1. trigonal WMoS2Se2 (#164): GGA-PBEsol electron band mass 0.67 m_0
2. monoclinic PbCd6HgSe8 (#6), +0.5% biaxial strain in the (001) plane: GGA-PBEsol (remark: doubtful: the gap is so narrow that the bands may be inverted) electron band mass 0.14 m_0
3. Rh2O3(III)-type diindium trioxide: r2SCAN+D3(BJ)-ATM electron band mass 0.18 m_0 [experiment: In2O3 (Ia-3): electron mass = 0.3 m_e (crystalline)]
4. rhombohedral Cu3TeS3Cl (#160), -1.6% biaxial strain in the (10-10) plane: GGA-PBE electron band mass 0.37 m_0
5. orthorhombic InGaAlP3 (#44), on the lattice of InGaAlAs3: LDA electron band mass 0.07 m_0
6. rhombohedral B6N5P (#146): revPBE electron band mass 0.42 m_0
7. Pb3ICl5, two-dimensional crystal: revPBE electron band mass 0.42 m_0
8. trigonal Ba3PbMn4O12 (#164): GGA-PBE (remark: not the ground state; doubtful) electron band mass 0.48 m_0
9. orthorhombic K4ZnP2 (#20), +3% biaxial strain in the (001) plane: TPSS electron band mass 0.26 m_0
10. monoclinic Sc2GaAlO6 (#8): SCAN electron band mass 0.62 m_0
11. cubic Cu2S (dicopper sulfide) (#224): PBE+U electron band mass 0.36 m_0
12. trigonal Ga2AlN3 (#164), at 8 GPa: GGA-PBEsol electron band mass 0.28 m_0
13. PbFCl-type SrFBr: rev-vdW-DF2 electron band mass 0.32 m_0
14. arsenopyrite iron arsenide sulfide, -4.5% biaxial strain in the (100) plane, other dimensions held: LDA (remark: doubtful) electron band mass 2.27 m_0
15. 24R-carborundum: mBJ electron band mass 0.51 m_0 [experiment: SiC (α, wurtzite, P63mc): electron mass = 0.6 m_e]
16. Ba2ZrTiO6 (P4/mmm), +2% biaxial strain in the (110) plane, other dimensions held: GGA-PBEsol electron band mass 0.63 m_0